MACE-MPA-0 (machine-learned potential) gives WMo2AlN4 [Cm, no. 8] (ε_biax = +2.25% in the (001) plane) an average volume per atom of 12.1 Å^3/atom.